DFT results

According to r²SCAN+rVV10 on rescaled r²SCAN geometries, Cl trapped at a vacancy of Ru in RuTi (Pm-3m) (remark: not checked against measurements) has a common logarithm of the vacancy content per matrix atom that puts half of the Cl in Cl–vacancy complexes at 100 °C of -65.5, a common logarithm of the vacancy content per matrix atom that puts half of the Cl in Cl–vacancy complexes at 400 °C of -36.8 and a common logarithm of the vacancy content per matrix atom that puts half of the Cl in Cl–vacancy complexes at 800 °C of -23.5. According to PBEsol on rescaled r²SCAN geometries, Cl trapped at a vacancy of N in Ti2N (P42/mnm) (remark: not checked against measurements; the lowest interstitial has a host atom off its site, which may take a high barrier to reach; in the undisturbed crystal it would dissolve less, bind to vacancies more strongly and perhaps move faster) has a common logarithm of the vacancy content per matrix atom that puts half of the Cl in Cl–vacancy complexes at 100 °C of -26.7, a common logarithm of the vacancy content per matrix atom that puts half of the Cl in Cl–vacancy complexes at 400 °C of -14.6 and a common logarithm of the vacancy content per matrix atom that puts half of the Cl in Cl–vacancy complexes at 800 °C of -9.0. At the r²SCAN+rVV10 on rescaled r²SCAN geometries level, the V_C–Cl complex in V2AlC (P6_3/mmc) (remark: not checked against measurements) shows a common logarithm of the vacancy content per matrix atom that puts half of the Cl in Cl–vacancy complexes at 100 °C of -29.5, a common logarithm of the vacancy content per matrix atom that puts half of the Cl in Cl–vacancy complexes at 400 °C of -16.5 and a common logarithm of the vacancy content per matrix atom that puts half of the Cl in Cl–vacancy complexes at 800 °C of -10.5. At the RPBE on rescaled r²SCAN geometries level, the V_Zr–Cl complex in ZrB2 (P6/mmm) (remark: not checked against measurements) shows a common logarithm of the vacancy content per matrix atom that puts half of the Cl in Cl–vacancy complexes at 100 °C of -97.0, a common logarithm of the vacancy content per matrix atom that puts half of the Cl in Cl–vacancy complexes at 400 °C of -54.4 and a common logarithm of the vacancy content per matrix atom that puts half of the Cl in Cl–vacancy complexes at 800 °C of -34.7. At the PBEsol on rescaled r²SCAN geometries level, Cl trapped at a vacancy of N in TiAlN2 (I41/amd) (remark: not checked against measurements; the small cell strains the interstitial, raising its energy) shows a common logarithm of the vacancy content per matrix atom that puts half of the Cl in Cl–vacancy complexes at 100 °C of -81.4, a common logarithm of the vacancy content per matrix atom that puts half of the Cl in Cl–vacancy complexes at 400 °C of -44.9 and a common logarithm of the vacancy content per matrix atom that puts half of the Cl in Cl–vacancy complexes at 800 °C of -28.0. According to RPBE on rescaled r²SCAN geometries, Cl trapped at a vacancy in V (Im-3m) (remark: not checked against measurements; run without spin, though r2SCAN would give the crystal moments) has a common logarithm of the vacancy content per matrix atom that puts half of the Cl in Cl–vacancy complexes at 100 °C of -33.0, a common logarithm of the vacancy content per matrix atom that puts half of the Cl in Cl–vacancy complexes at 400 °C of -18.9 and a common logarithm of the vacancy content per matrix atom that puts half of the Cl in Cl–vacancy complexes at 800 °C of -12.4.